DFT results

Q: What does r2SCAN-D4//ωB97X-D3(BJ) give for the electron-induced dipolar dissociation of gaseous RuOF2 into F⁻ and RuOF⁺ (remark: not checked against measurements)?
A: The E_th (thermochemical, 0 K) is 10.47 eV.

Task: estimate the PBE0-D3(BJ)//ωB97X-D3(BJ) result for the gas-phase electron-impact dissociative ionization ScCl3(OH2) + e⁻ → Cl⁺ + ScCl2(OH2) + 2e⁻ (remark: not checked against measurements).
Answer: E_th (thermochemical, 0 K) 18.11 eV

Q: What does B2GP-PLYP-D3(BJ)//ωB97X-D3(BJ) give for the gas-phase dissociative electron attachment e⁻ + SnCl4(PMe3) → SnCl4⁻ + PMe3 (remark: not checked against measurements)?
A: The E_th (thermochemical, 0 K) is -1.45 eV.

Task: estimate the ωB97M-V//ωB97X-D3(BJ) result for the gas-phase dissociative electron attachment e⁻ + ZnMe(GeH3) → Zn(GeH3) + CH3⁻ (remark: not checked against measurements).
Answer: E_th (thermochemical, 0 K) 2.96 eV